crystal & symmetry & case & method & remark & γ$_{surf}$ [J/m^2] \\
\hline
(010)-oriented BaSr$_{3}$Zr$_{4}$O$_{12}$ surface & Pm, no. 6 & - & r²SCAN & - & 1.2 \\
(100)-oriented CuHg$_{2}$AlSe$_{4}$ surface & I$\bar{4}$2m, no. 121 & - & r2SCAN+rVV10 & - & 0.5 \\
K2SnSe3 & P-1 & (111) surface & r2SCAN+rVV10 & - & 0.2 \\
(031)-oriented Cu$_{13}$Si$_{2}$ surface & P$\bar{1}$, no. 2 & - & r2SCAN+rVV10 & - & 1.6 \\
(012)-oriented HfAg$_{3}$ surface & Pmmn, no. 59 & - & r²SCAN & - & 1.4 \\
nickel(II) tellurite (NiTeO$_{3}$) & Pnma, no. 62 & (100) facet & r²SCAN & - & 0.6 \\
(10$\bar{1}$1)-oriented Ir$_{2}$Si$_{3}$ surface & P6$_{3}$/mmc, no. 194 & - & r²SCAN & - & 1.6 \\
(0001)-oriented Sr$_{2}$PBr surface & R$\bar{3}$m, no. 166 & - & r2SCAN+rVV10 & - & 0.5 \\
CdSnAsP & Cc & (021) surface & r²SCAN & - & 0.6 \\
(10$\bar{1}$1)-oriented Ti$_{3}$NbMn$_{3}$ surface & P$\bar{6}$m2, no. 187 & - & r²SCAN & - & 2.1 \\
K3AuTe & Pnma & (010) surface & r²SCAN & - & 0.2 \\
Y4Pd2InGe4 & C2/m & (401) surface & r²SCAN & - & 1.3 \\
BaSeO4 & Pnma & (211) surface & r2SCAN+rVV10 & - & 0.6 \\
(101)-oriented Li$_{2}$EuGeS$_{4}$ surface & I$\bar{4}$2m, no. 121 & - & r²SCAN & - & 0.6 \\
dicobalt boride (Co$_{2}$B) & I4/mcm, no. 140 & (211) facet & r²SCAN & - & 2.6 \\
Sm3Au3Bi4 & I-43d & (310) surface & r²SCAN & - & 0.8 \\
(100)-oriented CuAu-type InGaAs$_{2}$ surface & - & - & r2SCAN+rVV10 & - & 0.8 \\
NaAg2GaF6 & P21/c & (011) surface & r²SCAN & - & 0.5 \\
Cu3TaTe4 & P-43m & (311) surface & r²SCAN & may be polar & 0.6 \\
Cu2CdGeTeS3 & Cm & (11-2) surface & r²SCAN & - & 0.5 \\
(012)-oriented Na$_{3}$Cd$_{11}$ surface & Immm, no. 71 & - & r2SCAN+rVV10 & perhaps lowered by a distortion & 0.6 \\
(11$\bar{2}$0)-oriented HoPdZn surface & P$\bar{6}$2m, no. 189 & - & r²SCAN & - & 1.3 \\
(010)-oriented YInTe$_{3}$ surface & Ama2, no. 40 & - & r²SCAN & - & 0.0 \\
(100)-oriented Ba$_{2}$HfS$_{4}$ surface & I4/mmm, no. 139 & - & r2SCAN+rVV10 & - & 0.7 \\
(111)-oriented La$_{2}$Ni$_{2}$Cd$_{3}$ surface & Cmmm, no. 65 & no spin & r²SCAN & - & 0.7 \\
YNi4Cu8 & I4/mmm & (101) surface, no spin & r²SCAN & - & 1.8 \\
(210)-oriented HfAu surface & Pm$\bar{3}$m, no. 221 & - & PBEsol & - & 1.8 \\
(01$\bar{1}$5)-oriented Na$_{3}$Pt$_{7}$B$_{2}$ surface & R$\bar{3}$m, no. 166 & - & r²SCAN & - & 1.3 \\
Mg3TaIr4 & P4/mmm & (113) surface & r²SCAN & - & 2.4 \\
(101)-oriented Mg$_{2}$Cd$_{3}$TeS$_{4}$ surface & I$\bar{4}$m2, no. 119 & - & r²SCAN & may be polar & 0.5 \\
(111)-oriented V$_{6}$GeSi surface & Pm$\bar{3}$, no. 200 & - & r²SCAN & - & 2.5 \\
(101)-oriented Mg$_{2}$Cd$_{2}$TeSe$_{3}$ surface & C2, no. 5 & - & r2SCAN+rVV10 & - & 0.5 \\